* Ta(110) (Im-3m) deposited on ZnGa2O4(110) (Fd-3m): r2SCAN+rVV10 d_min (film–substrate) 2.10 Å, interfacial dipole shift 0.396 eV
* Mo3B2(100) (P4/mbm) deposited on MnO(100) (Fm-3m): r2SCAN+rVV10 d_min (film–substrate) 1.92 Å, interfacial dipole shift 0.136 eV
* Na(110) (Im-3m) deposited on YCuS2(100) (Pnma): r2SCAN+rVV10 d_min (film–substrate) 2.69 Å, interfacial dipole shift -0.812 eV
* Pnma Ni2Si(100) on Pnma Sb2Se3(101): r2SCAN+rVV10 d_min (film–substrate) 2.26 Å, interfacial dipole shift -0.599 eV
* ZnSe(100) (F-43m) deposited on GaAs(100) (F-43m), lattice match 2: r2SCAN+rVV10 d_min (film–substrate) 2.39 Å
* I4mm BaSrTi2O6(110) [perovskite (100)] on Pnma Ba3GeO(010): r2SCAN+rVV10 d_min (film–substrate) 1.77 Å
* Pd(111) (Fm-3m) deposited on CuI(0001)A (P63mc), lattice match 3: r2SCAN+rVV10 d_min (film–substrate) 2.48 Å, interfacial dipole shift 0.727 eV
* Pm-3m MgAg(111) on P4/nmm LaOF(101): r2SCAN+rVV10 d_min (film–substrate) 1.99 Å, interfacial dipole shift 0.811 eV